MgBr2·9H2O in C2/c | r2SCAN+rVV10 | mean Mg Bader volume 4.5 Å^3 | mean O Bader volume 18.4 Å^3 | mean H Bader volume 2.1 Å^3 | mean Br Bader volume 41.6 Å^3